Simulation summary

Within HSE06, ordered Cs$_{1.5}$Na$_{0.5}$S in P2$_{1}$/m is found to have a calculated band-gap energy of 3.44 eV.
CeGaSbO6 in P312 was studied in r²SCAN, where its calculated direct band gap equals 1.87 eV.
α-S in Fddd was studied in BSE on r2SCAN, where its linear dichroism at the S 1s absorption edge equals 0.83 Mb and its Bethe-Salpeter exciton binding energy E$_{b}$ of the first S 1s absorption peak equals 2.0 eV.
Within r²SCAN, YCu$_{3}$Te$_{3}$ in R-3 is found to have a crystal density of 6.58 g/cm^3, an energy above the convex hull of competing phases of 45 meV/atom and a cohesive energy E$_{c}$ of 3.84 eV/atom. Experiment gives YCu3Te3 (trigonal, P-3) a density of 6.3 g/cm³ (X-ray).
Within r²SCAN, the RuRh$_{4}$ (01-18) surface in R-3m is found to have an E$_{surf}$ of 2.51 J/m2.
Within r2SCAN, from the Fermi surface, MoP in P-6m2 is found to have a mean plasma energy ħω_p of 5.51 eV.
Within r²SCAN, SnSb$_{2}$Te$_{4}$ in R-3m is found to have a G of 17 GPa and a Young's modulus of 41 GPa.
the SrLa$_{2}$WO$_{7}$ (100) surface in P2$_{1}$/c was studied in r²SCAN, where its E$_{surf}$ equals 0.84 J/m2.
Within HSE06, rhombohedral C3S is found to have a κ$_{lat}$ (a axis, 300 K, HSE06 BTE) of 2.77 W/(m·K), a lattice contribution to the thermal conductivity along b at 300 K (Boltzmann transport, HSE06 hybrid functional) of 2.77 W/(m·K), a lattice part of the thermal conductivity parallel to c at 300 K (Boltzmann transport theory, HSE06 hybrid DFT) of 2.49 W/(m·K), a phonon mean free path at which the normalized cumulative κ$_{L}$ reaches 0.5 (BTE with HSE06, T = 300 K) of 13.0 nm, an average isotopically pure lattice thermal conductivity at 300 K (BTE, HSE06) of 2.68 W/(m·K) and a relative weight of the four-phonon channel in the scattering of phonons that carry heat, from HSE06-based Boltzmann transport at 300 K of 11.0 %.
Within AMSET (on r2SCAN's bands), BaO3 in Aea2 is found to have an electron mobility in the photodiode of 2.8 cm² V⁻¹ s⁻¹ and a photodiode hole mobility μ$_{h}$ of 1.0 cm² V⁻¹ s⁻¹.
CuMg$_{2}$InS$_{4}$ in I-42m was studied in r²SCAN, where its lattice thermal conductivity along the a axis at 300 K from the Boltzmann transport equation with r2SCAN equals 8.88 W/(m·K), its κ$_{ph}$(300 K) parallel to b from the Peierls–Boltzmann equation at the r²SCAN level equals 8.88 W/(m·K), its c-axis κ$_{lat}$ at 300 K from first-principles Boltzmann transport (r²SCAN) equals 6.74 W/(m·K), its cutoff MFP giving half of the total lattice thermal conductivity at 300 K by the BTE with the r2SCAN meta-GGA equals 118.3 nm, its isotopically pure average lattice thermal conductivity at 300 K (r2SCAN, BTE) equals 8.23 W/(m·K) and its τ$_{4ph}$⁻¹/τ$_{tot}$⁻¹ for heat-carrying modes (r2SCAN-BTE, T = 300 K) equals 16.3 %.
ordered ZnTe$_{0.25}$S$_{0.75}$ in R3m (temperature: 300, grain: 20, mass of: Zn, mass: 112.4) was studied in Boltzmann equation in r2SCAN+rVV10, with Zn's mass set to 112.4, where its average lattice thermal conductivity at 300 K for a grain size of 20 nm (BTE, r2SCAN, atomic mass of one element modified) equals 2.43 W/(m·K).
Within r²SCAN, AgGaGeO$_{4}$ in R3c is found to have a compression modulus of 45 GPa.
Cu$_{2}$MgSiTeSe$_{3}$ in Cm was studied in r²SCAN, where its crystal density equals 4.85 g/cm^3, its energy above the convex hull of competing phases equals 49 meV/atom and its cohesive energy E$_{c}$ equals 3.56 eV/atom.
Within HSE06, Li$_{2}$MnCrO$_{4}$ in C2/m is found to have a calculated direct band gap of 2.77 eV.
beryllium diphosphide (BeP$_{2}$) in C2/c was studied in r2SCAN's bands fitted to HSE06's (with spin-orbit coupling), where its band-gap energy of the bands employed, from HSE06 with spin-orbit coupling (SOC) equals 1.53 eV.